PET-OMat-S (machine-learned potential) predicts that Hf4MoSi3C8 in P3m1 (remark: without LO-TO splitting) has a highest phonon wavenumber at q = 0 (without LO–TO splitting) of 795 cm⁻¹.
MACE-MPA-0 (machine-learned potential) predicts that Lu2Fe17 in R-3m (remark: without LO-TO splitting) has a highest phonon wavenumber at q = 0 (without LO–TO splitting) of 256 cm⁻¹.
PET-MAD-S 1.6 (machine-learned potential) predicts that Hf3Zr2TiAu6 in Cmm2 (remark: without LO-TO splitting) has a highest phonon wavenumber at q = 0 (without LO–TO splitting) of 228 cm⁻¹.
PET-OMat-S (machine-learned potential) predicts that VCrMnGe in F-43m (remark: without LO-TO splitting) has a highest phonon wavenumber at q = 0 (without LO–TO splitting) of 278 cm⁻¹.
SevenNet-0 (machine-learned potential) predicts that RbPbBi in P63mc (remark: without LO-TO splitting) has a highest phonon wavenumber at q = 0 (without LO–TO splitting) of 94 cm⁻¹.
PET-MAD-S 1.6+D3(BJ) (machine-learned potential) predicts that ScB4P5 in I-4 (remark: without LO-TO splitting) has a highest phonon wavenumber at q = 0 (without LO–TO splitting) of 695 cm⁻¹.
PBEsol predicts that Ni2CuSb in P4/mmm (remark: without LO-TO splitting) has a highest phonon wavenumber at q = 0 (without LO–TO splitting) of 231 cm⁻¹.
SevenNet-l3i5 (machine-learned potential) gives HfNi6Sb in P4/mmm (remark: without LO-TO splitting) a highest phonon wavenumber at q = 0 (without LO–TO splitting) of 243 cm⁻¹.
SevenNet-l3i5+D3(BJ) (machine-learned potential) predicts that CaSnAs2O8 in C2/m (remark: without LO-TO splitting) has a highest phonon wavenumber at q = 0 (without LO–TO splitting) of 903 cm⁻¹.
r2SCAN gives AgZn2InSe4 in Pm (remark: without LO-TO splitting) a highest phonon wavenumber at q = 0 (without LO–TO splitting) of 233 cm⁻¹.
MACE-MPA-0 (machine-learned potential) predicts that Rb2PdO2 in Immm (remark: without LO-TO splitting) has a highest phonon wavenumber at q = 0 (without LO–TO splitting) of 408 cm⁻¹.
SevenNet-l3i5 (machine-learned potential) gives Cd4HfGeO8 in C2/m (remark: without LO-TO splitting) a highest phonon wavenumber at q = 0 (without LO–TO splitting) of 634 cm⁻¹.
HSE06 predicts that Mg3PbH2 in Cmcm (remark: without LO-TO splitting) has a highest phonon wavenumber at q = 0 (without LO–TO splitting) of 1310 cm⁻¹.
r2SCAN gives AgAu3Pb in C2/c (remark: doubtful: it relaxed to a cell whose proportions differ from the given one's by over 8%; without LO-TO splitting) a highest phonon wavenumber at q = 0 (without LO–TO splitting) of 129 cm⁻¹.
HSE06+D3(BJ) predicts that C2H7N3O2 in P-1 (at 4 GPa) (remark: without LO-TO splitting) has a highest phonon wavenumber at q = 0 (without LO–TO splitting) of 3349 cm⁻¹.
vdW-DF-cx predicts that GeSi7 in P-4m2 (remark: without LO-TO splitting) has a highest phonon wavenumber at q = 0 (without LO–TO splitting) of 507 cm⁻¹.
MACE-MPA-0 (machine-learned potential) predicts that ScGaO3 in R-3 (on the lattice of ScAlO3) (remark: without LO-TO splitting) has a highest phonon wavenumber at q = 0 (without LO–TO splitting) of 760 cm⁻¹.
SevenNet-0 (machine-learned potential) predicts that ZnIn4P4S in R3m (remark: without LO-TO splitting) has a highest phonon wavenumber at q = 0 (without LO–TO splitting) of 339 cm⁻¹.
HSE06 gives TaAlGe in I4mm (remark: without LO-TO splitting) a highest phonon wavenumber at q = 0 (without LO–TO splitting) of 281 cm⁻¹.
EAM (force field) gives Ta7Pd6 in R-3m (remark: without LO-TO splitting) a highest phonon wavenumber at q = 0 (without LO–TO splitting) of 286 cm⁻¹.
PET-OMat-S (machine-learned potential) predicts that TiNb4Mo5 in P4/mmm (remark: without LO-TO splitting) has a highest phonon wavenumber at q = 0 (without LO–TO splitting) of 261 cm⁻¹.
PBEsol predicts that CsCdCoH6 in P312 (remark: without LO-TO splitting) has a highest phonon wavenumber at q = 0 (without LO–TO splitting) of 1893 cm⁻¹.
PBEsol predicts that La4AsS7 in P-4m2 (remark: without LO-TO splitting) has a highest phonon wavenumber at q = 0 (without LO–TO splitting) of 284 cm⁻¹.
PET-OMat-S+D3(BJ) (machine-learned potential) gives C2H12F6N2Si in C2/c (remark: without LO-TO splitting) a highest phonon wavenumber at q = 0 (without LO–TO splitting) of 3244 cm⁻¹.